First-principles data

monoclinic Sn$_{4}$SiGe$_{5}$ (No. 8), neutral germanium-site vacancy (V$_{\mathrm{Ge}}$) (site 4 of 5), 30-atom cell, chemical potentials of the pure elements by HSE06 (remark: doubtful: it includes the strain energy of another functional's geometry) -> defect formation enthalpy ΔH$_{f}$ 1.6 eV
monoclinic Cd$_{8}$Se$_{3}$Te$_{5}$ (No. 8), neutral cadmium-site vacancy (V$_{\mathrm{Cd}}$) (site 4 of 5), 32-atom cell, chemical potentials of the pure elements by PBEsol+D3 (remark: doubtful: it includes the strain energy of another functional's geometry) -> defect formation enthalpy ΔH$_{f}$ 2.8 eV
tetragonal AlIr$_{2}$HfSr (No. 119), neutral iridium-site vacancy (V$_{\mathrm{Ir}}$), 25-atom cell, chemical potentials of the pure elements by HSE06 (remark: doubtful: it includes the strain energy of another functional's geometry) -> defect formation enthalpy ΔH$_{f}$ 2.8 eV
monoclinic SnHgAg$_{2}$S$_{3}$Te (No. 8), neutral tellurium-site vacancy (V$_{\mathrm{Te}}$), 32-atom cell, chemical potentials of the pure elements by PET-OMat-S (machine-learned potential) -> defect formation enthalpy ΔH$_{f}$ 0.8 eV
Cd4SSeTe2 (Pmm2), neutral S vacancy, 32-atom cell, from the pure elements by PBEsol -> defect formation enthalpy ΔH$_{f}$ 2.6 eV
cubic Cu$_{4}$NiZr (No. 216), neutral nickel-on-copper antisite defect (Ni$_{\mathrm{Cu}}$), 24-atom cell, chemical potentials of the pure elements by SevenNet-0 (machine-learned potential) -> defect formation enthalpy ΔH$_{f}$ -0.4 eV
monoclinic Lu$_{2}$GeSiO$_{7}$ (No. 8), neutral lutetium-site vacancy (V$_{\mathrm{Lu}}$), 33-atom cell, chemical potentials of the pure elements by r2SCAN+rVV10 (remark: doubtful: it includes the strain energy of another functional's geometry) -> defect formation enthalpy ΔH$_{f}$ 15.6 eV
trigonal VNbTa$_{6}$C$_{4}$ (No. 156), neutral carbon-site vacancy (v$_{\mathrm{C}}$) (site 2 of 4), 48-atom cell, chemical potentials of the pure elements by PBEsol -> defect formation enthalpy ΔH$_{f}$ 3.1 eV
triclinic Zn$_{3}$CdMg$_{4}$O$_{8}$ (No. 1), neutral oxygen-site vacancy (V$_{\mathrm{O}}$) (site 4 of 8), 32-atom cell, chemical potentials of the pure elements by PBEsol -> defect formation enthalpy ΔH$_{f}$ 3.2 eV
tetragonal ZnPdLaGe$_{2}$ (No. 119), neutral zinc-on-palladium antisite defect (Zn$_{\mathrm{Pd}}$), 25-atom cell, chemical potentials of the pure elements by MACE-MPA-0 (machine-learned potential) -> defect formation enthalpy ΔH$_{f}$ 1.1 eV
In2Al2NP3 (P3m1), neutral N vacancy, 32-atom cell, from the pure elements by PBEsol -> defect formation enthalpy ΔH$_{f}$ 0.7 eV
hexagonal Al$_{3}$CoMg$_{2}$ (No. 194), neutral magnesium-site vacancy (V$_{\mathrm{Mg}}$), 36-atom cell, chemical potentials of the pure elements by HSE06 (remark: doubtful: it includes the strain energy of another functional's geometry) -> defect formation enthalpy ΔH$_{f}$ 1.8 eV